Simulation summary

We ran r2SCAN on the (130) LaSnO surface (Cmcm, orthorhombic) and found that its γ_surf is 0.53 J/m2. We ran r2SCAN on the (20-1) surface of Fe8Co2Ga (C2/m) and found that its γ_surf is 2.34 J/m2. When the (011) surface of Sr2CaPd3O6 (Fmmm) is calculated with r2SCAN, the γ_surf is 1.06 J/m2. When the (010) surface of MgCd3S4 (Pmn21) is calculated with r2SCAN, the γ_surf is 0.45 J/m2. When the (201) Tb4CuS3 surface (Cmmm, orthorhombic) is calculated with r2SCAN, the γ_surf is 0.80 J/m2. We ran r2SCAN on the (112) surface of PrNi2Si2 (I4/mmm) (no spin) and found that its γ_surf is 1.60 J/m2. When the (0001) α-iron(III) oxide surface (R-3c, rhombohedral) is calculated with r2SCAN+U, the γ_surf is 1.40 J/m2. In experiments on Fe2O3 (R-3c), the mean surface energy is 1.357 J/m². We ran r2SCAN+rVV10 on the (11-2) AsTeSe surface (C2/m, monoclinic) and found that its γ_surf is 0.26 J/m2.